First-principles data

Calculations on the recoil ejection of MoH from the surface of initially bare Mo(110), then modified (added H: 10.7 per nm²) (kick along the outward normal to the group MoH as a whole with ligands that it shared with its neighbours, which has 10 Mo-Mo, 2 Mo-H and 2 H-Mo bonds to the surface and whose Mo lies 1.06 Å below the highest atom, 0.84 nm² cell at 0 K) with r²SCAN yield a mean partial charge from Bader analysis on the hydrogen attached to it before momentum transfer of -0.42 e and a mean partial charge from Bader analysis on the molybdenum attached to it before momentum transfer of 0.16 e.